According to scalar-relativistic ωB97M-V, a pair of neutral Cd and La atoms in vacuum (lowest state found, impact parameter b = 0, vs. E_cm) (remark: not checked against measurements) has a r_min at 1 eV of 2.485 angstrom, a r_min at 3 eV of 2.231 angstrom, a r_min at 10 eV of 1.893 angstrom, a r_min at 30 eV of 1.572 angstrom, a r_min at 100 eV of 1.246 angstrom and a r_min at 300 eV of 0.990 angstrom.
According to transition-state theory on optB88-vdW//r2SCAN+rVV10, HfCl4 adsorbed on TiN(111), with a full layer of NH in the places of the next N (0.93 nm² cell, gas at 10 Pa) (remark: not checked against measurements) has a log10(equilibrium coverage) of the molecularly adsorbed species at 250 °C, as a fraction of sites and with reactions neglected of -0.9.
According to LAK with a full core hole on r2SCAN geometries, an O atom (of a hydroxyl; neighbours Ga at 1.86 Å (which has 4 O), In at 2.14 Å (5 O); H at 1.038 Å; 1.04 Å from the defect) at interstitial H (charge +1; as a hydroxyl; nearest metals Ga at 2.4 Å, In at 2.7 Å, Ga at 2.8 Å, In at 2.9 Å and In at 3.1 Å) in amorphous oxide of In and Ga in the atomic ratio 1:1 (broadening = 1 eV, energy calibrated to expt. ZnO peak) (remark: not checked against measurements; a learned potential made the glass; includes a lasting rearrangement of the glass) has an oxygen K-edge photoabsorption cross section at peak 1 of 4 of 0.64 Mb, a σ_peak (O K-edge, 2nd of 4 peaks) of 0.85 Mb, a σ_peak (O K-edge XAS, peak 3 of 4) of 1.46 Mb and an O K-edge absorption cross section at the 4th of 4 peaks of 0.56 Mb.
At the detailed balance with unit sticking on optB88-vdW//rev-vdW-DF2 level, cyclic CH2CH2CH2CH2CH2 adsorbed on the Ir(211) surface (remark: the same calculation in rev-vdW-DF2 missed its lab check on binding energies) shows a log10 k_des (s⁻¹) at 200 °C of 7.3, a log10 k_des (s⁻¹) at 300 °C of 8.8 and a log10 k_des (s⁻¹) at 400 °C of 9.8.
According to r2SCAN-D4//ωB97X-D3(BJ), the gas-phase ion-pair formation e⁻ + AlMeI2 → AlI2⁻ + CH3⁺ + e⁻ (remark: not checked against measurements) has a minimum energy thermochemically required for the reaction at 0 K of 10.87 eV.
According to HSE06 on r2SCAN geometries, a Zn atom (bonded to 4 O at 1.97 to 2.01 Å) in amorphous In-Zn oxide (In:Zn = 1:5) (defect-free, quenched sample 2) (remark: such values missed their lab check; a learned potential made the glass) has a ⁶⁷Zn quadrupolar coupling constant C_Q of -17.6 MHz.
According to r²SCAN, an O atom (bonded to 2 In and 1 Ga; 3.63 Å from the defect) at an O vacancy holding one H (charge +1; as H on metal; the missing O was bonded to 2 In and 2 Zn; nearest metals Zn at 1.9 Å, In at 2.0 Å, In at 2.4 Å, Zn at 2.5 Å and Zn at 3.8 Å) in amorphous InGaZnO4 (remark: such values missed their lab check; a learned potential made the glass) has an electric quadrupole coupling constant C_Q of the O-17 nucleus of 4.20 MHz and a quadrupolar asymmetry of 0.61.
According to RPBE, H at an interstitial site in the Σ9(114)[1-10] symmetric tilt grain boundary of bcc Mo (0.21 nm² of GB area per H atom, stretched perpendicular to the GB plane at 0 K, in-plane lattice parameters fixed, bicrystal of 36 sites, 4.5 Å minimum width, GBs 14 Å apart, strain measured from the undoped bicrystal length, tension taken as positive) has a normal stress σ_n (ε = 13.5%) of 24.8 GPa.
At the GGA-PBEsol level, a single Ru adatom on one layer of pseudomorphic W on Ta(110) (remark: not checked against measurements; the added element's arrangement is assumed) shows a lowest hopping diffusion barrier of 0.851 eV.
At the r²SCAN level, a Ga atom (bonded to 5 O; 3.96 Å from the defect) at interstitial H (charge -1; as H on metal; nearest metals Ga at 1.8 Å, Zn at 1.9 Å, In at 2.0 Å, Ga at 3.3 Å and Zn at 3.7 Å) in amorphous In-Ga-Zn oxide (In:Ga:Zn = 2:2:1) (remark: not checked against measurements; a learned potential made the glass; usually not the lowest form at this charge; without the cell's charged background, about 0.2 eV higher per unit of positive charge; with the core hole its sign may differ) shows an initial-state chemical shift of the Ga 1s binding energy from its mean in the defect-free film of -0.05 eV and a change in the atom's initial-state Ga 1s binding energy on introducing the defect of 0.03 eV.
According to transition-state theory on rev-vdW-DF2//r2SCAN+rVV10, the reaction [C6H6N]* + HfCl4 → Cl* + [C6H6N]HfCl3 at a full inhibitor layer of aniline (bound by aniline + OH* → C6H6N* + H2O; 4.2 per nm²), less one molecule per cell, on amorphous HfO2 with 6.7 OH per nm² (1.19 nm² cell, gas at 10 Pa) (remark: not checked against measurements; from a constrained structure, not a true saddle; one patch of a glass that a learned potential made; the products lie above the transition state; with estimated vibrations) has a log10 k_fwd (k_fwd in s⁻¹, adsorbed reactant) at 250 °C of 7.1.
According to ωB97M-V/SMD//B3LYP-D4 with no outer waters, [Co(NH3)(OH)(H2O)4]+ in water (octahedral structure, 2S + 1 = 4) (remark: a structure keeps a stray imaginary mode) has a Co–NH3 Wiberg bond index of 0.21, a WBO(Co–OH) of 0.34, a minimum cobalt–water Wiberg bond index of 0.12 and a max. WBI(Co–OH2) of 0.13.
At the PBE0-D3(BJ)/SMD//B3LYP-D4 with no outer waters level, the aqueous conversion of [VOCl2(OH)(H2O)]⁻ (distorted trigonal bipyramidal, doublet) to [VOCl2(OH)(H2O)2]⁻ (octahedral, doublet) (equation balanced using liquid H2O) (remark: not checked against measurements) shows a standard-state Gibbs free energy change (25 °C) of 18.3 kJ/mol.
At the ωB97M-V/SMD//B3LYP-D4 with no outer waters level, the formation of [Cu(C7H6N2)(H2O)2]⁺ from [Cu(H2O)4]⁺ and C7H6N2 in water with loss of 2 H2O (ligand, in any protonation state: benzimidazole) (remark: this method missed its lab check; the method's mean absolute error on like measurements is 8.1 log units) shows a log10 of the stability constant at 25 °C of 6.9 and a standard Gibbs free energy of reaction at 25 °C of -39.3 kJ/mol.
According to DFT-LDA, Ga-doped rocksalt Al0.67Sc0.33N with 33.3% of the cation sites substituted (unstressed, disorder represented by a single Sc16Al16Ga16N48 quasirandom cell) has a cell length a of 4.227 angstrom.
According to rev-vdW-DF2, one gallium atom incorporated on the aluminum sublattice in the outermost plane of the aluminum-terminated (110) face of Al3Ti has a Δz of Ga from the topmost clean-surface atoms (positive outward) of -0.05 angstrom, a Ga off-centering distance of 0.05 angstrom, a distance from the gallium atom to its nearest aluminum neighbor of 2.62 angstrom, a distance from the gallium atom to its nearest titanium neighbor of 2.81 angstrom, a Bader charge on Ga of -0.95 e and a Δr_max (host atoms) of 0.02 angstrom.
According to RPBE//r2SCAN+rVV10, the removal of one surface atom as SiCl3(g) on Si(111)-H surface (one H on each top Si atom) at an adsorbed HCl coverage of 3.5 per nm² (1.15 nm² slab cell) (remark: not checked against measurements; a rebuilt layer, which a real surface needn't reach; an upper bound) has an energy required for removal at the least strongly held site found, any ligands being taken from the surface of 2.08 eV.
At the r2SCAN+rVV10 level, Cu5 adsorbed on single-layer 1T-SnS2 (energetically preferred 3D or upright adsorption geometry) shows a shortest Cu-Cu internuclear distance in the cluster of 2.32 angstrom, a distance to the nearest surface S atom of 2.23 angstrom, a net atomic charge summed over the cluster, Bader method of 1.58 e, a net Hirshfeld spin moment of the cluster of 0.0 Bohr magnetons and a cluster adhesion energy referenced to the unrelaxed gas-phase cluster in its supported shape (positive means bound) of 6.95 eV.
At the r²SCAN level, vacancy-assisted diffusion of substitutional nitrogen on carbon sites in diamond (C) (path: the lowest for long-range travel, charge 0) shows a migration barrier of 5.66 eV.
At the GGA-PBEsol level, a rutile (100) TiO2/SiO2 SL (2 and 2 cation planes in turn, stress-free, space group Pmn21, the ideal rutile cell's axes, single domain at 0 K and fixed strain) (remark: the same calculation in r2SCAN+rVV10 missed its lab check; undoped rutile TiO2 comes out much too soft) shows a finite-field dielectric constant along the stacking direction between ±1 MV/cm of 22.3, an electric-field-induced polarisation along the stacking direction at 1 MV/cm of 1.89 μC cm⁻² and an energy storage density at 1 MV/cm perpendicular to the layers of 0.95 J/cm³.
At the scalar-relativistic Hartree-Fock level, a pair of neutral Li and Lu atoms in vacuum (lowest electronic state found, unrestricted calculation) (remark: unlike r2SCAN's) shows a N_α − N_β at R = 0.15 Å of 6.
According to rev-vdW-DF2//r2SCAN+rVV10, the reaction H(g) → H(surface) on RuAl(110) slab, initially bare, with H surface coverage of 12.0 atoms per square nanometre (1.00 nm² slab cell) (remark: r2SCAN+rVV10 missed its lab check; r2SCAN+rVV10's magnetism here may be an artefact) has a cumulative average reaction energy up to this coverage, starting from zero of -3.02 eV.
According to r2SCAN+rVV10, the reaction aniline → NHPh* + H* (dissociative adsorption) on W(110) clean surface (in-plane supercell area 1.13 nm²) (remark: this method missed its lab check on barriers) has a surface reaction barrier from the adsorbed reactant, E_act of 0.92 eV, a TS energy vs. separated reactants of -2.77 eV and a reverse reaction barrier of 1.05 eV.
At the r²SCAN level, an In atom (neighbours O at 2.08, 2.09, 2.15, 2.28 and 2.31 Å; H at 2.03 Å; nearest metal In at 3.05 Å; 2.03 Å from the defect) with the most spin in its sphere at an O vacancy holding two H (charge +1; as H2; the missing O was bonded to 2 In, 1 Ga and 1 Zn; nearest metals Zn at 2.3 Å, In at 2.3 Å, In at 2.5 Å, Ga at 2.5 Å and In at 3.3 Å) in amorphous indium gallium zinc oxide with an atomic ratio of In:Ga:Zn = 1:2:1 (remark: a learned potential made the glass; this form is never the stable one in HSE06) shows a s contribution to the local spin moment in the PAW sphere of 0.045 electrons, a p contribution to the atom's net spin in its projector augmented-wave (PAW) sphere of 0.038 electrons and an on-site d spin population (PAW sphere) of 0.015 electrons.